First-principles data

Crystal & Space group & System & Functional & Cell volume per atom [Å3/atom] \\
\hline
AsS$_2$ & #12 & +1% uniaxial strain along [010] & r2SCAN+D3(BJ) & 23.0 \\